Calculated properties

When the combined attack of HF and H3O⁺ on an InCl2(H2O)-OIn(OH)2(H2O) cluster representing In2O3 with In–O bond rupture in aqueous medium (pathway with the new ligand coordinating to the metal first, 3 additional explicit waters, preformed etchant complex at 1 mol/L) is calculated with r2SCAN-D4/SMD//B3LYP-D4 (remark: this method missed its lab check; includes the metal's uptake of water; the metal may hold too few waters; forms with a further bridge, which can be much lower, were left out), the G(TS1) − G(separated reactants) for In–F formation at 25 °C is -100.9 kJ/mol, the Gibbs energy with respect to the infinitely separated reactants of the intermediate with the bond intact and a new group other than water coordinated to the metal at 25 °C is -129.6 kJ/mol, the G_rel(TS2) at 25 °C (In–O bond rupture, isolated reactants = 0) is -89.2 kJ/mol and the Gibbs free energy change from the separated reactants to the product complex at 25 °C is -106.6 kJ/mol.
We ran ωB97M-V/C-PCM//B3LYP-D4 on the aqueous cleavage of the V-O bond of VO(OH)2-OVO(OH)2 (a cluster model of V2O5) by HCl (3 further explicit waters, etchant at 1 mol/L, its parts already together, a path on which the metal first binds the new group) (remark: this method missed its lab check; includes the metal's uptake of water; the metal may hold too few waters; forms with a further bridge, which can be much lower, were left out) and found that its G(TS1) − G(separated reactants) for V–Cl formation at 25 °C is 52.1 kJ/mol, its G_rel of the 1st intermediate (intact bond, new metal-bound group other than H2O, T = 25 °C, referenced to separated reactants) is 8.0 kJ/mol, its Gibbs free energy change from the isolated reactants to the second transition state (hydrogen transfer) at 25 °C is 47.8 kJ/mol, its G_rel of intermediate 2 after coordination of a new non-water ligand to the metal and before bond cleavage (25 °C, reference: separated reactants) is 35.1 kJ/mol and its ΔG(TS3, V–O cleavage) vs. separated reactants at 25 °C is 49.7 kJ/mol.
We ran r2SCAN-D4/SMD//B3LYP-D4 on wet-chemical scission of the germanium silicate model compound GeF3–OSi(OH)3 at its Ge–O bond by aqueous H2O2 along a pathway that conserves the O–O bond (plus 3 explicit H2O, etchant conc. 1 M, proceeding associatively) (remark: this method missed its lab check; no saddle was found, so a constrained structure stands in for it) and found that its G(TS1) − G(separated reactants) for Ge–O formation at 25 °C is 11.4 kJ/mol.
When aqueous-phase scission of the scandium–oxygen bond in ScCl2(H2O)-OSc(OH)2(H2O) (a molecular model for Sc2O3) by H2O2 (whose oxygen–oxygen bond stays intact) (1 M etchant, 3 more waters treated explicitly, bond from the metal to the incoming group forms first) is calculated with ωB97M-V/C-PCM//B3LYP-D4 (remark: this method missed its lab check; in ωB97M-V/SMD it lies below a neighboring minimum, so is no barrier from that side; includes the metal's uptake of water; the metal may hold too few waters; forms with a further bridge, which can be much lower, were left out), the G(TS1) − G(separated reactants) for Sc–O formation at 25 °C is -119.0 kJ/mol and the Gibbs free energy change from the isolated reactants to the second transition state (hydrogen transfer) at 25 °C is -145.1 kJ/mol.
We ran ωB97M-V/SMD//B3LYP-D4 on the Si–Cl bond-breaking reaction in water between HF and the Si(SiH3)3–Cl cluster model of halogen-etched Si (etchant 1 mol dm⁻³, 1 additional explicit solvent water, associative mechanism) (remark: this method missed its lab check; in ωB97M-V/SMD it lies below a neighboring minimum, so is no barrier from that side) and found that its ΔG‡(TS1) vs. separated reactants (Si–F formation + H transfer, 25 °C) is 41.8 kJ/mol.
We ran DLPNO-CCSD(T)/CBS//B3LYP-D4 plus ωB97M-V/SMD solvation on the cleavage of the In–As bond by HCl in water for the In(OH)2(H2O)-AsH2 cluster model of InAs (pathway with the new ligand coordinating to the metal first, 3 additional explicit waters, preformed etchant complex at 1 mol/L) (remark: this method missed its lab check; includes the metal's uptake of water; the metal may hold too few waters) and found that its Gibbs free energy of the first transition state (In-Cl bond formation and In-O bond cleavage) relative to the separated reactants at 25 °C is -35.9 kJ/mol, its G_rel of intermediate 2 after coordination of a new non-water ligand to the metal and before bond cleavage (25 °C, reference: separated reactants) is -22.0 kJ/mol and its Gibbs free energy change from the separated reactants to the product complex at 25 °C is -29.5 kJ/mol.
When Si–Si bond oxidation in SiH(SiH3)2-SiH3 (Si cluster model) by aqueous HO2⁻ (1 extra explicit H2O, 1 M etchant, multistep oxidation) is calculated with ωB97M-V/SMD//B3LYP-D4 (remark: this method missed its lab check; in ωB97M-V/SMD it lies below a neighboring minimum, so is no barrier from that side; with so few waters the separated reactants lie too high, so the etchant seems too reactive), the G(TS1) − G(separated reactants) for Si–O formation at 25 °C is 26.6 kJ/mol.
We ran ωB97M-V/SMD//B3LYP-D4 on the breaking of the Ga-O bond by H3PO4(aq) in gallium silicate modeled as the cluster Ga(OH)2(H2O)-OSi(OH)3 (1 M etchant, 3 more waters treated explicitly, bond from the metal to the incoming group forms first) (remark: this method missed its lab check; in ωB97M-V/SMD it lies below a neighboring minimum, so is no barrier from that side; includes the metal's uptake of water; the metal may hold too few waters; forms with a further bridge, which can be much lower, were left out) and found that its ΔG‡(TS1) vs. separated reactants (Ga–O formation + H transfer, 25 °C) is -0.7 kJ/mol and its ΔG(TS3, H transfer) vs. separated reactants at 25 °C is -32.8 kJ/mol.
We ran PBE0-D3(BJ)/SMD//B3LYP-D4 on the aqueous-phase attack of the HF2⁻ ion that cleaves the Si–N bond of SiF3-N(SiH3)2 (a cluster representing silicon nitride) (plus 6 explicit H2O, etchant conc. 1 M, proceeding associatively) (remark: this method missed its lab check; no saddle was found, so a constrained structure stands in for it) and found that its G(TS1) − G(separated reactants) for Si–F formation at 25 °C is 40.5 kJ/mol.
When the aqueous oxidation of the Si-Ge bond of SiH2(GeH3)-GeH3 (a cluster model of SiGe) by HO2⁻ (no further explicit waters, etchant at 1 mol/L, multistep oxidation) is calculated with LC-ωPBE-D3(BJ)/SMD//B3LYP-D4 (remark: this method missed its lab check; no saddle was found, so a constrained structure stands in for it; with so few waters the separated reactants lie too high, so the etchant seems too reactive), the G(TS1) − G(separated reactants) for Si–O formation at 25 °C is 31.9 kJ/mol.
We ran PBE0-D3(BJ)/SMD//B3LYP-D4 on aqueous Si-Br bond hydrolysis in the halogen-etched Si model cluster Si(SiH3)3-Br (in neat water with 2 additional explicit waters, associative route) (remark: this method missed its lab check; no saddle was found, so a constrained structure stands in for it) and found that its G(TS1) − G(separated reactants) for Si–O formation at 25 °C is 26.9 kJ/mol.
We ran ωB97M-V/C-PCM//B3LYP-D4 on the aqueous oxidation of the Si-H bond of SiH(SiH3)2-H (a cluster model of silicon) by HO2⁻ (no further explicit waters, etchant at 1 mol/L, multistep oxidation) (remark: this method missed its lab check; in ωB97M-V/SMD it lies below a neighboring minimum, so is no barrier from that side; with so few waters the separated reactants lie too high, so the etchant seems too reactive) and found that its G(TS1) − G(separated reactants) for Si–O formation at 25 °C is 7.6 kJ/mol.